Relaxed structures from a DFT study of Al on Si's site at the Si core of the Frank partial of vacancy type in SiC (P63mc)

They can include metastable forms and reference structures, such as a clean host or a free molecule. Learned potentials proposed many of the starting structures, and made any amorphous part.

The defect in the dipole's cell (AlC360Si359, charge +1, net moment 0.7 μB), relaxed in r2SCAN:
720
Lattice="15.9459 -19.0004 0.0069 16.0182 19.0004 0.1043 0 0 12.3107" pbc="T T T"
C 15.935 -9.072 0.032
Si 19.472 -8.435 0.049
C 21.25 -9.001 0.052
C 14.197 -6.487 0.051
C 19.478 -6.549 0.073
Si 15.984 -5.932 0.07
Si 21.234 -5.869 0.076
C 16.032 -4.06 0.107
C 21.248 -4.004 0.096
C 10.712 -3.709 0.072
Si 17.798 -3.44 0.112
Si 12.554 -3.343 0.106
C 8.99 2.871 0.116
Si 21.252 3.988 0.147
C 10.689 5.607 0.115
Si 7.113 5.75 0.065
C 21.276 5.85 0.106
C 16.011 5.928 0.123
Si 12.463 6.381 0.119
Si 17.773 6.571 0.116
C 7.125 7.65 0.064
C 12.469 8.253 0.097
C 17.768 8.462 0.091
Si 10.661 8.686 0.086
Si 15.992 9.081 0.091
C 10.662 10.562 0.065
C 17.876 -1.567 0.152
C 12.693 -1.514 0.19
Si 16.14 -0.937 0.163
Si 21.365 -0.918 0.152
C 16.129 0.928 0.194
Si 19.546 1.549 0.223
Si 14.399 1.551 0.207
C 14.296 3.408 0.162
C 19.494 3.419 0.157
Si 10.743 3.759 0.152
Si 16.038 4.057 0.153
Si 10.994 -0.875 0.253
C 11.048 0.913 0.29
C 21.281 0.913 0.306
Si 9.248 1.055 0.391
Si 6.3 0.266 1.235
C 25.264 0.46 1.345
C 8 -3.331 1.394
C 2.629 -2.901 1.444
Si 4.449 -2.313 1.418
C 4.482 -0.355 1.358
Si 0.77 0.322 1.426
C 16.778 -16.75 1.47
C 18.614 -14.198 1.52
C 13.232 -14.028 1.501
Si 15.028 -13.483 1.513
Si 20.398 -13.514 1.547
C 15.041 -11.565 1.543
C 9.729 -11.095 1.518
Si 13.285 -10.821 1.536
C 7.945 -8.388 1.499
Si 11.515 -8.15 1.538
C 6.165 -5.677 1.475
Si 7.97 -5.241 1.456
Si 24.235 -1.11 1.538
C 30.886 -0.305 1.535
Si 27.199 0.559 1.466
C 6.343 2.29 1.475
Si 2.649 2.883 1.471
C 20.399 -11.59 1.574
Si 18.605 -10.994 1.562
C 18.597 -9.097 1.582
C 13.266 -8.927 1.555
C 23.921 -8.754 1.602
Si 16.829 -8.457 1.578
Si 22.116 -8.309 1.597
C 16.844 -6.568 1.605
C 22.112 -6.444 1.612
C 11.522 -6.265 1.557
Si 18.611 -5.939 1.615
Si 13.343 -5.835 1.593
Si 23.861 -5.716 1.601
C 18.645 -4.066 1.644
C 13.4 -3.983 1.64
C 23.823 -3.898 1.608
Si 20.397 -3.408 1.644
Si 9.815 -3.03 1.614
Si 25.488 -3.006 1.584
C 29.153 -2.968 1.628
C 27.361 2.546 1.569
Si 29.185 3.035 1.574
Si 8.032 3.318 1.628
Si 23.879 3.798 1.578
C 8.026 5.216 1.617
C 23.932 5.647 1.588
Si 25.753 6.006 1.601
Si 9.779 6.103 1.645
Si 20.416 6.506 1.643
C 9.796 7.98 1.628
Si 7.981 8.374 1.606
C 15.124 8.421 1.634
C 20.417 8.389 1.621
Si 23.993 8.72 1.607
Si 13.331 8.946 1.631
Si 18.655 9.076 1.625
C 13.321 10.84 1.608
C 18.642 10.975 1.606
Si 11.512 11.303 1.602
Si 22.201 11.409 1.601
Si 16.856 11.633 1.604
C 11.498 13.211 1.59
C 16.843 13.554 1.583
Si 13.225 14.106 1.589
Si 18.634 14.171 1.576
Si 14.958 16.74 1.563
Si 15.188 -3.421 1.651
C 15.28 -1.555 1.7
C 20.494 -1.547 1.685
Si 13.56 -0.917 1.727
Si 18.738 -0.939 1.695
Si 16.966 1.562 1.732
C 11.681 3.32 1.703
C 16.898 3.437 1.696
C 22.094 3.358 1.691
Si 13.418 3.994 1.696
Si 18.646 4.054 1.691
C 13.373 5.84 1.662
C 18.642 5.93 1.658
Si 15.129 6.539 1.658
C 9.933 -1.187 1.824
C 13.572 0.924 1.755
C 18.7 0.925 1.752
Si 11.842 1.511 1.805
Si 22.173 1.512 1.884
C 8.766 -0.128 2.068
C 7.324 -0.586 2.535
Si 24.485 1.272 2.831
Si 7.177 -2.537 2.887
Si 3.542 0.312 2.927
C 14.038 -16.687 3.004
Si 15.864 -16.096 3.013
C 15.911 -14.169 3.047
Si 12.38 -13.294 3.044
Si 8.848 -7.857 3.038
C 8.836 -5.955 3.014
Si 5.31 -4.957 3.006
C 5.346 -3.002 2.965
C 1.714 -0.324 2.958
C 28.064 -0.262 3.035
C 3.58 2.24 3.001
Si 5.386 2.92 3.025
Si 17.706 -13.552 3.062
C 17.715 -11.636 3.094
C 12.383 -11.379 3.071
Si 15.94 -10.967 3.088
Si 21.262 -10.885 3.122
Si 10.636 -10.57 3.06
C 15.935 -9.072 3.11
C 21.25 -9 3.131
C 10.601 -8.676 3.07
Si 14.179 -8.366 3.102
Si 19.472 -8.435 3.128
Si 24.798 -8.042 3.141
C 14.197 -6.487 3.129
C 24.797 -6.175 3.139
Si 15.984 -5.932 3.147
Si 10.664 -5.581 3.096
Si 26.523 -5.271 3.132
C 10.712 -3.709 3.15
Si 22.985 -3.321 3.14
C 26.489 -3.341 3.127
Si 28.177 -2.352 3.093
C 23.157 -1.424 3.111
Si 29.954 0.354 3.068
C 24.698 3.094 3.096
Si 26.544 3.333 3.112
C 5.38 4.871 3.078
C 26.599 5.256 3.138
Si 7.113 5.75 3.143
Si 23.075 6.327 3.139
C 7.125 7.65 3.142
C 23.076 8.203 3.145
C 10.662 10.561 3.143
C 21.304 10.845 3.143
C 15.977 10.977 3.147
Si 14.176 11.553 3.144
Si 19.537 11.583 3.141
C 14.153 13.48 3.129
C 19.53 13.506 3.119
Si 15.928 14.187 3.12
C 15.918 16.117 3.102
Si 17.724 16.747 3.088
C 19.478 -6.549 3.151
Si 21.234 -5.868 3.154
C 16.031 -4.06 3.184
C 21.246 -4.003 3.177
Si 17.798 -3.44 3.19
Si 12.554 -3.343 3.184
C 17.876 -1.566 3.229
Si 16.14 -0.937 3.24
Si 21.363 -0.916 3.23
C 8.99 2.871 3.193
C 14.296 3.408 3.24
C 19.494 3.42 3.235
Si 10.743 3.759 3.23
Si 21.251 3.988 3.225
Si 16.038 4.057 3.231
C 10.689 5.607 3.193
C 21.276 5.85 3.184
C 16.011 5.928 3.201
Si 12.463 6.38 3.196
Si 17.773 6.57 3.193
C 12.469 8.253 3.174
C 17.769 8.461 3.168
Si 10.661 8.685 3.164
Si 21.321 8.953 3.155
Si 15.993 9.078 3.168
C 12.693 -1.514 3.268
Si 10.994 -0.875 3.331
C 16.129 0.928 3.271
Si 19.545 1.549 3.301
Si 14.399 1.551 3.284
C 11.049 0.913 3.368
C 21.28 0.913 3.384
Si 9.248 1.055 3.469
Si 6.301 0.266 4.313
C 4.483 -0.354 4.436
C 25.261 0.458 4.423
C 16.778 -16.752 4.548
Si 7.971 -5.241 4.533
C 8.001 -3.331 4.472
C 2.634 -2.901 4.523
Si 4.453 -2.313 4.497
Si 0.776 0.323 4.505
Si 2.65 2.883 4.548
C 18.613 -14.199 4.598
C 13.231 -14.034 4.578
Si 15.027 -13.486 4.59
Si 20.397 -13.514 4.625
C 15.04 -11.567 4.62
C 9.729 -11.095 4.596
Si 18.604 -10.995 4.64
Si 13.284 -10.822 4.614
C 13.266 -8.928 4.633
C 7.945 -8.388 4.577
Si 11.515 -8.15 4.616
C 11.522 -6.265 4.635
C 6.166 -5.678 4.552
Si 24.229 -1.106 4.616
C 30.891 -0.306 4.615
Si 27.191 0.529 4.551
C 6.343 2.29 4.553
C 27.364 2.525 4.64
Si 14.97 16.75 4.631
C 20.399 -11.59 4.652
C 18.597 -9.097 4.66
C 23.923 -8.751 4.679
Si 16.829 -8.457 4.656
Si 22.117 -8.307 4.674
C 16.843 -6.568 4.683
C 22.116 -6.441 4.689
Si 18.61 -5.938 4.693
Si 13.343 -5.835 4.67
Si 23.866 -5.714 4.678
C 18.644 -4.065 4.723
C 13.399 -3.983 4.718
C 23.841 -3.894 4.677
Si 15.187 -3.421 4.729
Si 20.395 -3.407 4.722
Si 9.815 -3.03 4.692
Si 25.499 -2.984 4.667
C 29.109 -2.936 4.656
Si 29.184 3.027 4.652
Si 8.032 3.318 4.706
Si 23.879 3.798 4.655
C 8.026 5.216 4.694
C 23.932 5.647 4.666
C 13.373 5.84 4.74
C 18.641 5.929 4.736
Si 25.753 6.005 4.679
Si 9.778 6.103 4.723
Si 15.129 6.538 4.736
Si 20.416 6.506 4.721
C 9.796 7.98 4.705
Si 7.981 8.375 4.683
C 15.124 8.421 4.712
C 20.417 8.389 4.699
Si 23.993 8.72 4.685
Si 13.33 8.944 4.709
Si 18.655 9.075 4.703
C 13.319 10.838 4.686
C 18.643 10.974 4.684
Si 11.511 11.299 4.679
Si 22.201 11.409 4.679
Si 16.858 11.632 4.681
C 11.496 13.212 4.668
C 16.846 13.553 4.662
Si 13.221 14.087 4.658
Si 18.637 14.17 4.654
C 15.28 -1.555 4.777
C 20.493 -1.546 4.763
Si 13.56 -0.917 4.804
Si 18.737 -0.939 4.773
C 13.572 0.924 4.833
C 18.699 0.926 4.83
Si 16.966 1.562 4.81
C 11.681 3.32 4.781
C 16.897 3.437 4.774
C 22.093 3.358 4.768
Si 13.418 3.993 4.773
Si 18.645 4.054 4.769
C 9.933 -1.187 4.902
Si 11.841 1.511 4.883
Si 22.172 1.512 4.961
C 8.766 -0.128 5.145
C 7.325 -0.586 5.613
Si 24.485 1.272 5.91
C 5.349 -3.002 6.043
Si 7.178 -2.537 5.965
C 1.714 -0.324 6.036
Si 3.543 0.312 6.005
C 14.038 -16.69 6.082
Si 15.865 -16.097 6.092
C 15.91 -14.171 6.125
Si 17.705 -13.553 6.14
Si 12.379 -13.296 6.121
C 12.382 -11.381 6.148
Si 10.636 -10.569 6.137
C 10.601 -8.676 6.148
Si 8.848 -7.857 6.115
C 8.836 -5.954 6.091
Si 5.311 -4.957 6.084
C 28.06 -0.269 6.117
C 3.58 2.24 6.079
Si 5.387 2.92 6.103
C 17.715 -11.636 6.171
Si 15.939 -10.968 6.165
Si 21.262 -10.884 6.199
C 15.935 -9.073 6.187
C 21.251 -8.999 6.208
Si 14.179 -8.367 6.179
Si 19.472 -8.435 6.205
Si 24.798 -8.041 6.219
C 14.196 -6.487 6.207
C 19.48 -6.548 6.228
C 24.798 -6.173 6.217
Si 15.984 -5.931 6.225
Si 21.236 -5.867 6.231
Si 10.664 -5.581 6.174
Si 26.522 -5.269 6.213
C 10.712 -3.709 6.227
Si 22.992 -3.32 6.215
C 26.49 -3.338 6.206
Si 28.162 -2.337 6.178
C 23.158 -1.424 6.188
Si 29.956 0.353 6.151
C 24.698 3.093 6.173
Si 26.545 3.325 6.189
C 5.38 4.871 6.156
C 26.599 5.251 6.213
Si 7.113 5.75 6.22
Si 23.074 6.328 6.216
C 7.125 7.651 6.219
C 23.076 8.203 6.222
C 17.769 8.462 6.246
Si 10.661 8.684 6.242
Si 21.321 8.952 6.233
Si 15.992 9.079 6.246
C 10.662 10.561 6.221
C 21.304 10.844 6.22
C 15.975 10.979 6.224
Si 14.175 11.552 6.22
Si 19.537 11.583 6.218
C 14.15 13.49 6.201
C 19.531 13.505 6.197
Si 15.929 14.185 6.196
C 15.907 16.115 6.174
Si 17.724 16.747 6.163
C 16.03 -4.06 6.262
C 21.251 -4.002 6.251
Si 17.796 -3.439 6.267
Si 12.554 -3.343 6.261
C 17.875 -1.566 6.307
C 12.693 -1.514 6.345
Si 16.14 -0.936 6.318
Si 21.362 -0.916 6.308
C 16.129 0.928 6.349
C 8.99 2.871 6.271
C 14.296 3.408 6.318
C 19.494 3.42 6.312
Si 10.743 3.759 6.307
Si 21.251 3.988 6.303
Si 16.038 4.057 6.309
C 10.689 5.606 6.271
C 21.276 5.85 6.262
C 16.011 5.928 6.279
Si 12.463 6.38 6.274
Si 17.773 6.57 6.271
C 12.468 8.252 6.252
Si 10.994 -0.875 6.408
C 11.049 0.913 6.446
Si 19.545 1.55 6.379
Si 14.399 1.551 6.362
C 21.28 0.914 6.461
Si 9.248 1.055 6.547
Si 6.301 0.267 7.391
C 8.001 -3.331 7.55
C 4.483 -0.354 7.513
C 25.262 0.458 7.501
C 16.778 -16.751 7.625
C 6.166 -5.678 7.63
Si 7.971 -5.241 7.611
C 2.634 -2.901 7.597
Si 4.453 -2.313 7.573
Si 0.777 0.323 7.584
Si 27.192 0.529 7.638
C 6.343 2.29 7.631
Si 2.65 2.883 7.626
C 18.614 -14.199 7.675
C 13.231 -14.034 7.655
Si 15.027 -13.486 7.669
Si 20.397 -13.514 7.702
C 15.04 -11.567 7.698
C 20.399 -11.59 7.729
C 9.729 -11.095 7.672
Si 18.604 -10.995 7.717
Si 13.284 -10.821 7.691
C 18.597 -9.097 7.737
C 13.266 -8.928 7.71
Si 16.829 -8.457 7.733
C 7.945 -8.388 7.654
Si 11.515 -8.15 7.694
C 11.522 -6.265 7.713
Si 13.343 -5.835 7.748
C 29.109 -2.935 7.71
Si 24.23 -1.105 7.695
C 30.892 -0.306 7.693
C 27.364 2.526 7.717
Si 29.184 3.027 7.731
Si 23.879 3.799 7.732
C 23.932 5.647 7.743
C 11.496 13.213 7.745
C 16.846 13.553 7.737
Si 13.221 14.088 7.737
Si 18.637 14.17 7.73
Si 14.97 16.75 7.71
C 23.923 -8.751 7.756
Si 22.117 -8.307 7.752
C 16.843 -6.568 7.76
C 22.116 -6.441 7.766
Si 18.61 -5.938 7.77
Si 23.866 -5.713 7.757
C 18.644 -4.065 7.798
C 13.399 -3.983 7.796
C 23.841 -3.894 7.753
Si 15.187 -3.421 7.807
Si 20.396 -3.407 7.797
Si 9.815 -3.03 7.77
Si 25.499 -2.984 7.752
C 20.493 -1.546 7.84
Si 8.032 3.318 7.783
C 22.093 3.358 7.846
Si 18.646 4.054 7.847
C 8.027 5.216 7.772
C 13.373 5.84 7.818
C 18.641 5.929 7.814
Si 25.753 6.006 7.755
Si 9.778 6.103 7.801
Si 15.129 6.538 7.814
Si 20.416 6.506 7.798
C 9.796 7.98 7.783
Si 7.981 8.376 7.76
C 15.124 8.421 7.79
C 20.417 8.389 7.776
Si 23.993 8.72 7.762
Si 13.33 8.944 7.786
Si 18.655 9.075 7.78
C 13.319 10.838 7.762
C 18.643 10.974 7.761
Si 11.511 11.3 7.758
Si 22.201 11.409 7.756
Si 16.858 11.632 7.759
C 15.28 -1.555 7.855
Si 13.56 -0.917 7.882
Si 18.737 -0.939 7.851
C 13.572 0.924 7.911
C 18.7 0.926 7.908
Si 16.966 1.562 7.888
C 11.681 3.32 7.859
C 16.897 3.437 7.851
Si 13.418 3.994 7.851
C 9.933 -1.187 7.979
Si 11.841 1.511 7.961
Si 22.173 1.512 8.039
C 8.766 -0.128 8.223
C 7.325 -0.586 8.69
Si 7.177 -2.537 9.042
Si 24.487 1.273 8.99
C 5.346 -3.002 9.121
C 1.714 -0.324 9.114
Si 3.542 0.312 9.083
C 14.039 -16.687 9.16
Si 15.865 -16.095 9.171
C 15.911 -14.169 9.203
Si 17.706 -13.552 9.218
Si 12.38 -13.293 9.199
C 17.715 -11.635 9.249
C 12.383 -11.379 9.225
Si 15.94 -10.967 9.242
Si 10.636 -10.569 9.215
C 10.601 -8.676 9.226
Si 8.848 -7.857 9.193
C 8.836 -5.954 9.169
Si 5.31 -4.956 9.162
C 28.064 -0.261 9.198
Si 29.954 0.354 9.232
C 3.58 2.24 9.156
Si 5.386 2.92 9.181
C 24.699 3.095 9.25
C 5.38 4.871 9.233
C 15.919 16.117 9.245
Si 17.725 16.747 9.237
Si 21.262 -10.884 9.276
C 15.935 -9.072 9.264
C 21.25 -9 9.284
Si 14.179 -8.366 9.256
Si 19.472 -8.435 9.282
Si 24.798 -8.042 9.297
C 14.197 -6.487 9.284
C 19.479 -6.549 9.305
C 24.797 -6.175 9.294
Si 15.984 -5.931 9.302
Si 21.234 -5.868 9.308
Si 10.664 -5.581 9.251
Si 26.523 -5.27 9.294
C 16.031 -4.06 9.339
C 21.246 -4.003 9.325
C 10.712 -3.709 9.305
Si 17.798 -3.44 9.344
Si 12.554 -3.343 9.339
Si 22.985 -3.321 9.289
C 26.489 -3.34 9.287
Si 28.178 -2.35 9.264
C 23.159 -1.424 9.266
C 8.99 2.871 9.349
Si 26.544 3.336 9.264
C 26.598 5.257 9.287
C 10.689 5.607 9.348
Si 7.113 5.75 9.297
C 21.276 5.85 9.339
Si 23.075 6.328 9.294
Si 17.773 6.57 9.349
C 7.125 7.65 9.296
C 23.076 8.204 9.3
C 12.469 8.253 9.33
C 17.769 8.461 9.324
Si 10.661 8.685 9.32
Si 21.321 8.953 9.311
Si 15.993 9.079 9.324
C 10.662 10.561 9.298
C 21.304 10.845 9.298
C 15.976 10.977 9.302
Si 14.176 11.553 9.296
Si 19.537 11.583 9.296
C 14.153 13.481 9.273
C 19.53 13.506 9.274
Si 15.928 14.187 9.271
C 17.876 -1.566 9.385
C 12.693 -1.514 9.423
Si 16.14 -0.937 9.396
Si 21.364 -0.916 9.386
C 16.129 0.928 9.427
Si 14.399 1.551 9.44
C 14.296 3.408 9.395
C 19.494 3.42 9.39
Si 10.743 3.759 9.385
Si 21.252 3.988 9.38
Si 16.038 4.057 9.386
C 16.011 5.928 9.357
Si 12.463 6.38 9.352
Si 10.994 -0.875 9.486
C 11.049 0.913 9.524
C 21.281 0.914 9.539
Si 19.546 1.549 9.456
Si 9.248 1.055 9.624
Si 6.3 0.267 10.469
C 8 -3.331 10.627
C 4.482 -0.354 10.591
C 25.267 0.461 10.579
C 16.779 -16.75 10.703
C 13.232 -14.027 10.732
Si 15.029 -13.482 10.746
C 7.945 -8.388 10.732
C 6.165 -5.677 10.708
Si 7.97 -5.241 10.689
C 29.153 -2.964 10.738
C 2.629 -2.901 10.677
Si 4.449 -2.313 10.652
Si 0.77 0.322 10.662
Si 27.202 0.561 10.72
C 6.342 2.29 10.708
Si 2.649 2.883 10.704
C 18.614 -14.198 10.753
Si 20.398 -13.514 10.78
C 15.041 -11.565 10.776
C 20.399 -11.59 10.806
C 9.729 -11.095 10.75
Si 18.605 -10.994 10.795
Si 13.285 -10.82 10.769
C 18.597 -9.097 10.814
C 13.266 -8.927 10.788
C 23.921 -8.754 10.833
Si 16.829 -8.457 10.81
Si 22.116 -8.308 10.829
Si 11.515 -8.15 10.771
C 16.844 -6.568 10.838
C 22.112 -6.443 10.843
C 11.522 -6.265 10.79
Si 18.611 -5.939 10.848
Si 13.343 -5.835 10.826
Si 23.861 -5.716 10.834
C 23.823 -3.898 10.823
Si 9.815 -3.029 10.847
Si 25.489 -3.006 10.837
Si 24.237 -1.11 10.772
C 30.888 -0.305 10.772
C 27.362 2.55 10.786
Si 29.185 3.037 10.808
Si 23.879 3.799 10.81
C 8.026 5.216 10.849
C 23.932 5.647 10.821
Si 25.753 6.007 10.833
Si 7.981 8.374 10.837
Si 23.993 8.72 10.84
C 13.32 10.84 10.84
C 18.642 10.975 10.839
Si 11.512 11.304 10.835
Si 22.2 11.409 10.834
Si 16.856 11.633 10.837
C 11.498 13.212 10.823
C 16.843 13.554 10.815
Si 13.224 14.108 10.806
Si 18.634 14.171 10.809
Si 14.959 16.741 10.779
C 18.645 -4.066 10.877
C 13.4 -3.983 10.873
Si 15.188 -3.421 10.884
Si 20.397 -3.408 10.875
C 15.28 -1.555 10.933
C 20.494 -1.547 10.918
Si 18.738 -0.939 10.928
Si 8.032 3.318 10.861
C 11.681 3.32 10.936
C 16.898 3.437 10.929
C 22.094 3.358 10.924
Si 13.418 3.994 10.929
Si 18.646 4.054 10.924
C 13.373 5.84 10.896
C 18.642 5.93 10.891
Si 9.778 6.103 10.879
Si 15.129 6.539 10.891
Si 20.416 6.507 10.876
C 9.796 7.98 10.861
C 15.124 8.421 10.867
C 20.417 8.389 10.854
Si 13.331 8.947 10.864
Si 18.655 9.076 10.858
Si 13.56 -0.917 10.96
C 13.572 0.924 10.989
C 18.7 0.925 10.985
Si 11.841 1.511 11.038
Si 16.966 1.562 10.965
C 9.933 -1.187 11.057
Si 22.174 1.512 11.117
C 8.765 -0.128 11.301
C 7.324 -0.586 11.768
Si 7.176 -2.537 12.12
Si 24.487 1.271 12.065
C 14.048 -16.671 12.237
Si 15.866 -16.089 12.247
C 8.836 -5.954 12.247
Si 5.309 -4.957 12.239
C 5.346 -3.002 12.199
C 1.712 -0.324 12.191
Si 3.54 0.311 12.16
C 3.58 2.24 12.234
C 15.914 -14.164 12.28
Si 17.707 -13.55 12.296
Si 12.38 -13.292 12.277
C 17.717 -11.634 12.327
C 12.383 -11.378 12.303
Si 15.941 -10.967 12.32
Si 10.636 -10.569 12.293
C 10.601 -8.676 12.303
Si 14.179 -8.366 12.334
Si 8.848 -7.857 12.271
Si 10.664 -5.581 12.329
Al 28.145 -2.296 12.335
C 23.16 -1.426 12.343
C 28.066 -0.153 12.266
Si 29.939 0.373 12.304
Si 5.386 2.92 12.258
C 24.699 3.094 12.328
Si 26.545 3.335 12.344
C 5.38 4.871 12.311
C 15.904 16.116 12.329
Si 17.715 16.746 12.318
Si 21.262 -10.885 12.354
Si 24.794 -8.045 12.374
C 24.789 -6.184 12.372
Si 26.508 -5.272 12.369
C 26.421 -3.396 12.364
Si 22.989 -3.324 12.37
C 26.599 5.257 12.368
Si 23.075 6.328 12.372
C 23.076 8.204 12.378
Si 21.321 8.953 12.388
C 21.303 10.845 12.376
C 15.974 10.981 12.38
Si 14.173 11.561 12.375
Si 19.536 11.583 12.374
C 14.148 13.494 12.356
C 19.529 13.506 12.352
Si 15.923 14.189 12.351
